Calculated properties

PBEsol+U gives wolframite-type NiMoO4 a static dielectric constant of 17.2.
DFT (r2SCAN) predicts that SbBO4 (I41/amd) has a static dielectric constant of 11.9.